Q: What does DFT-PBEsol give for I randomly substituted for Cu in Cu (Fm-3m, No. 225) (defect-to-lattice-site ratio 2.9:100)?
A: The typical I–I nearest-neighbor distance is 3.87 angstrom, the typical separation of I from its nearest Cu neighbour is 2.60 angstrom and the typical Cu–Cu nearest-neighbor distance is 2.47 angstrom.

Task: estimate the DFT-PBEsol result for randomly placed I atoms on Al sites in Al (Fm-3m) (2.9 per 100 lattice sites) (remark: many defects may have changed form on relaxing; a cell changed shape, which a film might not allow).
Answer: typical I–I nearest-neighbor distance 3.78 angstrom, typical separation of I from its nearest Al neighbour 2.80 angstrom and typical Al–Al nearest-neighbor distance 2.78 angstrom